First-principles data

r2SCAN meta-GGA predicts that Sn3SeTe2 (I4/mmm) (+1% [001] uniaxial strain) has a ⟨ε⊥⟩ of -0.060 %.
DFT (PBEsol) predicts that MnPd (P4/mmm) (+1.5% [001] uniaxial strain) has a ⟨ε⊥⟩ of -0.619 %.
HSE06 hybrid DFT gives InAlPAs (P3m1) (-3% uniaxial strain along [1-100]) a ⟨ε⊥⟩ of 0.781 %.
r2SCAN meta-GGA predicts that WC-type ruthenium monoboride (-1.6% [11-20] uniaxial strain) has a ⟨ε⊥⟩ of 0.359 %.
r2SCAN meta-GGA gives MgCd4Zn3S8 (P3m1) (-0.8% [0001] uniaxial strain) a ⟨ε⊥⟩ of 0.249 %.
r2SCAN meta-GGA gives Y5Cu4Ga (P4/mmm) (+1.2% [001] uniaxial strain) a ⟨ε⊥⟩ of -0.332 %.
HSE06 hybrid DFT gives Pb2CoTeO6 (R-3) (+3.6% [0001] uniaxial strain) a ⟨ε⊥⟩ of -1.082 %.
r2SCAN+D3(BJ) predicts that TaNb2MoS8 (P-6m2) (+4.5% [1-100] uniaxial strain) has a ⟨ε⊥⟩ of -0.881 %.
r2SCAN meta-GGA predicts that Cd5Mg2Te7 (R3m) (-0.8% [0001] uniaxial strain) has a ⟨ε⊥⟩ of 0.224 %.
r2SCAN meta-GGA gives CrPt2Cd (P4/mmm) (-1.2% [110] uniaxial strain) a ⟨ε⊥⟩ of 0.424 %.
DFT (PBEsol) predicts that HfTi3Si2C6 (P3m1) (+2.4% uniaxial strain along [11-20]) has a ⟨ε⊥⟩ of -0.740 %.
DFT (PBEsol) predicts that Gd6CoTe2 (P-62m) (-2% uniaxial strain along [0001]) has a ⟨ε⊥⟩ of 0.533 %.